Computed values

PBEsol+D3(BJ) predicts that the ZnBeSe2 (110) surface in I-42d (3.9 Å film) (remark: doubtful: it includes the strain energy of another functional's geometry) has a γ_surf of 0.8 J/m².